| Crystal | Space group | Functional | Remark | Highest Γ-point phonon frequency [cm^-1] |
|---|---|---|---|---|
| LaZn | Pm-3m | DFT (PBEsol) | without LO-TO splitting | 123 |